DFT (r2SCAN) predicts that P migration by the interstitial mechanism in Cu2O [Pn-3m] (path: the lowest for long-range travel, charge +1) (remark: a rival form or path lies close; not checked against measurements) has a migration barrier at a hydrostatic volume change of -1.5% of 1.352 eV, a migration barrier at a hydrostatic volume change of +1.5% of 1.508 eV, a migration barrier at -2% biaxial strain in the (001) plane in the most favourable orientation of 1.392 eV, a migration barrier at +2% biaxial strain in the (001) plane in the most favourable orientation of 1.446 eV, a migration barrier at -1% strain under uniaxial stress along [110] in the most favourable orientation of 1.417 eV and a migration barrier at +1% strain under uniaxial stress along [110] in the most favourable orientation of 1.420 eV.
r2SCAN with half a core hole predicts that an O atom (neighbours Ga at 1.85 Å (which has 4 O), In at 2.10 Å (5 O), In at 2.18 Å (6 O); 3.98 Å from the defect) at an O vacancy (charge +2; the missing O was bonded to 3 Ga; nearest metals Ga at 2.0 Å, Ga at 2.2 Å, Ga at 2.3 Å, Ga at 3.2 Å and In at 3.5 Å) in indium gallium oxide (amorphous, 1 In per 1 Ga) (broadening width 1 eV, energies corrected to reproduce the experimental peak in ZnO) (remark: not checked against measurements; a learned potential made the glass) has a peak cross-section of the O K-edge absorption (1st of 5 peaks) of 0.85 Mb, a peak cross-section of the O K-edge absorption (2nd of 5 peaks) of 0.90 Mb, a peak cross-section of the O K-edge absorption (3rd of 5 peaks) of 0.98 Mb, a peak cross-section of the O K-edge absorption (4th of 5 peaks) of 1.03 Mb and a peak cross-section of the O K-edge absorption (5th of 5 peaks) of 0.54 Mb.
DFT-PBEsol predicts that a single Zr adatom on monolayer h-BN (remark: the same calculation in r2SCAN+rVV10 missed its lab check on metal adatoms; a closer site of lower spin may have been missed) has an adsorption energy from the free atom (negative if bound) of -1.370 eV.
PBEsol ΔSCF on r2SCAN+rVV10 geometries predicts that a surface O atom (bonded to 2 Zr, and to Si of the adsorbate; 0.1 Å above the adsorbate-free surface's top heavy atom) beside reacted SiMe3Cl (split into C3H9Si (on O) and Cl (on Zr)) on clean monoclinic ZrO2(001) slab (coverage 0.93 × 10¹⁴ cm⁻²) (remark: its lab check passed, but had no case like this; the surface is metastable, as it has a lower form; other products may be lower) has a core-level O 1s binding energy (from the vacuum level of the adsorbate-free surface, calibrated to one measured line) of 536.50 eV and a core-level O 1s binding-energy shift (relative to the substrate's own line) of 0.68 eV.
harmonic transition-state theory on optB88-vdW//rev-vdW-DF2 gives (CH3)2NNH2(ads) → N(CH3)2(ads) + NH2(ads) on O-covered Ru(0001), initial O coverage 9.8 atoms nm⁻² (lateral cell area: 1.02 nm²) (remark: the same calculation in rev-vdW-DF2 missed its lab check on clean surfaces' barriers; any barrier to entering the layer is left out; may be too fast, as any rise to the separated fragments isn't counted) a log10 of the reaction probability per collision from the gas (300 °C, if the layer doesn't block it) of 0.0.
hybrid DFT (HSE06) predicts that an Y–vacancy defect pair (Y_Zr–v_O) in ordered Hf0.5Zr0.5O2 [Pc] (polar orthorhombic phase, Hf and Zr in alternate (001) planes, charge +2, spin 1/2, on the O site with 1 Hf and 2 Zr at a mean 2.11 Å, about C1 symmetry, nucleus: O with 2 Hf at 2.11 to 2.14 Å, 1 O at 2.30 Å and 1 Y at 2.35 Å, with the most spin) has a principal ¹⁷O hyperfine value (smallest in size) of 31.6 MHz, a principal ¹⁷O hyperfine value (middle in size) of 33.0 MHz, a principal ¹⁷O hyperfine value (largest in size) of -237 MHz and a core-polarization part of the isotropic ¹⁷O hyperfine coupling of 76.9 MHz.
r2SCAN on r2SCAN+rVV10 geometries predicts that the reaction Al-O + H2 → Al-H + H-O of one molecule with one Al-O bond in amorphous Al3O3N (at one 1.76 Å bond picked as typical, with the attacked Al bonded to 2 O and 2 N, and the leaving O to 3 Al at angles of 93° and 137° to the bond) (remark: the same calculation in r2SCAN+rVV10 missed its lab check on reaction energies; a learned potential made the glass; other bonds change too; the search is unsure in glasses with a metal; the attacked bond doesn't fully break) has a reaction energy (from the free gas and the empty glass, negative if favourable) of 2.24 eV.
DFT (r2SCAN) gives the S interstitial (S_i) in W (tungsten) [Pm-3n] (lowest-energy site, S coordinated by 5 W, S from H2S with H2 released) (remark: not checked against measurements) a solution energy (without zero-point energy) of 4.22 eV and a solution energy (with zero-point energy) of 4.17 eV.